Calculated properties

| crystal | symmetry | case | method | remark | result |
|---|---|---|---|---|---|
| Mg2BeCd3Te6 | P3m1 | Sb(Te) (site 3 of 6), doped with 4.17% antimony | r²SCAN | doubtful: the moment doesn't fit the electron count, so bands are partly filled on this k-mesh | total magnetic moment per cell 0.778 μ_B; maximum local spin moment 0.261 μ_B |
| Mn2VPO7 | Cm | neutral V interstitial, 33-atom cell | PBEsol | - | total magnetic moment per cell 33 μ_B; maximum local spin moment 4.129 μ_B |
| Mo2VO6 | P4_2/mnm | Va(Mo)^×, calculated in a cell of 36 atoms | HSE06 | doubtful | total magnetic moment per cell 4 μ_B; maximum local spin moment 1.754 μ_B |
| Cd7SSe2Te4 | Cm | Mn(Cd) (site 4 of 7), 1 out of 14 | LDA | - | total magnetic moment per cell 5 μ_B; maximum local spin moment 4.671 μ_B |
| Sr2HfSnO6 | P2_1/c | Vac(Sr)^×, calculated in a cell of 40 atoms | LDA | doubtful: the moment doesn't fit the electron count, so bands are partly filled on this k-mesh | total magnetic moment per cell 1.697 μ_B; maximum local spin moment 0.144 μ_B |
| bixbyite In2O3 | Ia-3 | Be substituting for In (site 2 of 2), 1 in 16 | vdW-DF2 | - | total magnetic moment per cell 0.999 μ_B; maximum local spin moment 0.226 μ_B |
| half-Heusler TiPtGe | - | Sc(Pt), 1 out of 8 | MS0 | - | total magnetic moment per cell 3 μ_B; maximum local spin moment 0.620 μ_B |
| molybdite (molybdic anhydride) | - | Au(Mo), doped with 12.5% gold | MVS | - | total magnetic moment per cell 1.022 μ_B; maximum local spin moment 0.809 μ_B |
| Na3VO3S | R3c | Si(V), 1 out of 4 | PBEsol | - | total magnetic moment per cell 1 μ_B; maximum local spin moment 0.226 μ_B |
| fergusonite yttrium orthoniobate | C2/c | Se(Nb), 1 out of 4 | PBEsol | - | total magnetic moment per cell 1 μ_B; maximum local spin moment 0.240 μ_B |
| α-UH2O4 | - | Nb(U), 1 out of 8 | r²SCAN | - | total magnetic moment per cell 1 μ_B; maximum local spin moment 0.288 μ_B |
| CsBC4N4 | C2/c | Cd(B), 1 out of 4 | BEEF-vdW | - | total magnetic moment per cell 1 μ_B; maximum local spin moment 0.101 μ_B |
| hafnium(IV) silicate (HfSiO4) | I4_1/amd | Zn(Si), 1 out of 8 | r²SCAN | - | total magnetic moment per cell 2 μ_B; maximum local spin moment 0.321 μ_B |
| Ti2CoAl | Cm | vanadium at the titanium position (3-fold site), 1 out of 18 | r²SCAN | doubtful | total magnetic moment per cell 7.587 μ_B; maximum local spin moment 1.089 μ_B |
| CuZn3InS5 | P1 | Si(In) (site 1 of 2), 1 out of 4 | r²SCAN+D3(BJ)-ATM | - | total magnetic moment per cell 1 μ_B; maximum local spin moment 0.247 μ_B |
| MgInVO4 | Imma | Cd substituting for In, 1 in 4 | HSE12s | - | total magnetic moment per cell 7 μ_B; maximum local spin moment 1.685 μ_B |
| germanium disulphide (GeS2) | I-42d | Ir(Ge), 1 out of 10 | DD-RSH-CAM | - | total magnetic moment per cell 1 μ_B; maximum local spin moment 0.542 μ_B |
| YBiO3 | R3c | Si(Bi), 1 out of 6 | PBEsol | - | total magnetic moment per cell 1 μ_B; maximum local spin moment 0.291 μ_B |
| potassium metaplumbate (K2PbO3) | Cmc2_1 | Sc(Pb), 1 out of 6 | r²SCAN+rVV10 | - | total magnetic moment per cell 1 μ_B; maximum local spin moment 0.723 μ_B |
| In5AlAs4Sb2 | P3m1 | In(As)^× (site 2 of 4), calculated in a cell of 36 atoms | PBEsol | doubtful: the moment doesn't fit the electron count, so bands are partly filled on this k-mesh | total magnetic moment per cell 1.114 μ_B; maximum local spin moment 0.127 μ_B |
| trimagnesium dinitride (Mg3N2) | Ia-3 | Na(Mg), 1 out of 24 | BEEF-vdW | - | total magnetic moment per cell 1 μ_B; maximum local spin moment 0.235 μ_B |
| two-layer pseudowollastonite (CaSiO3) | C2/c | Nb substituting for Si (site 1 of 2), 1 in 6 | mTASK | - | total magnetic moment per cell 1 μ_B |
| Sc7CoCl12 | R-3 | Ti(Sc) (next to 5 Cl and 1 Co), 1 out of 14 | PBEsol | - | total magnetic moment per cell 1 μ_B; maximum local spin moment 0.494 μ_B |
| ordered Ta0.5Nb0.5As | Imm2 | Vac(Nb)^×, -2.4% biaxial strain in the (001) plane ({001} in the parent tetragonal cell), 36-atom supercell | SOGGA11 | doubtful | total magnetic moment per cell 0.001 μ_B; maximum local spin moment 0.000 μ_B |
| ilmenite-type nickel titanium trioxide | - | Mo(Ti), doped with 25% molybdenum | SCAN | not the ground state; doubtful | total magnetic moment per cell 6 μ_B; maximum local spin moment 1.645 μ_B |
| LaVO4 | P21/c | As substituting for O (site 1 of 4), 1 in 16 | TASK | - | total magnetic moment per cell 1 μ_B; maximum local spin moment 0.388 μ_B |
| chalcopyrite ZnSnAs2 | I-42d | Au substituting for Sn, 10% Au | MS1 | doubtful: the moment doesn't fit the electron count, so bands are partly filled on this k-mesh | total magnetic moment per cell 0.749 μ_B; maximum local spin moment 0.101 μ_B |
| beta-magnesium molybdate | - | Sb(Mo) (site 2 of 2), 1 out of 4 | LAK | - | total magnetic moment per cell 1 μ_B; maximum local spin moment 0.307 μ_B |
| baddeleyite-type TaNO | - | Se(Ta), 1 out of 8 | r²SCAN-L | - | total magnetic moment per cell 1 μ_B; maximum local spin moment 0.389 μ_B |
| TiNbFe4 | F-43m | Os(Fe), 1 out of 16 | LDA | doubtful: the result may owe much to the strain of another method's geometry | total magnetic moment per cell 16.42 μ_B; maximum local spin moment 1.361 μ_B |
| RbGdTe4 | P4/nbm | Bi(Te), 1 out of 16 | HSE06 | doubtful | total magnetic moment per cell 28 μ_B; maximum local spin moment 6.906 μ_B |
| Mg3Nb6O11 | P-3m1 | Se(Mg) (6-fold site), 1 out of 6 | vdW-DF2 | doubtful: the cell isn't fully relaxed | total magnetic moment per cell 1.995 μ_B; maximum local spin moment 0.136 μ_B |